First-principles data

GaSc3 [Pm-3m], neutral vacancy on the gallium sublattice, supercell size: 32 atoms / DFT-r2SCAN / mean outward NN displacement Δr around the defect: 0.064 angstrom / max. displacement of host atoms: 0.064 angstrom
CoSi2WZr [I-4m2], neutral vacancy on the silicon sublattice, supercell size: 25 atoms / DFT-r2SCAN / mean outward NN displacement Δr around the defect: -0.381 angstrom / max. displacement of host atoms: 1.108 angstrom
GeKRbZn [Amm2], neutral vacancy on the germanium sublattice (site 1 of 2), supercell size: 32 atoms / DFT-r2SCAN / mean outward NN displacement Δr around the defect: -0.158 angstrom / max. displacement of host atoms: 0.304 angstrom
Zr6FeAl2 [P-62m], neutral Fe-on-Zr antisite (13-fold site), 27-atom cell / DFT-PBEsol / mean outward NN displacement Δr around the defect: -0.057 angstrom / max. displacement of host atoms: 0.168 angstrom
Mo4SSe2Te5 [P3m1], neutral Mo vacancy (site 1 of 4), 36-atom cell / r²SCAN+rVV10 / mean outward NN displacement Δr around the defect: 0.057 angstrom / max. displacement of host atoms: 0.247 angstrom
Ba2YAg3Bi4 [P-4m2], neutral Ag vacancy (5-fold site), 30-atom cell / DFT-r2SCAN / mean outward NN displacement Δr around the defect: -0.120 angstrom / max. displacement of host atoms: 0.158 angstrom
LaNi2Al3 [P6/mmm], neutral Al-on-Ni antisite, 54-atom cell / DFT-r2SCAN / mean outward NN displacement Δr around the defect: 0.125 angstrom / max. displacement of host atoms: 0.171 angstrom
Pt3Ag3Te8 [R-3m], neutral Te-on-Ag antisite (6-fold site), 28-atom cell / DFT-r2SCAN / mean outward NN displacement Δr around the defect: 0.169 angstrom / max. displacement of host atoms: 0.207 angstrom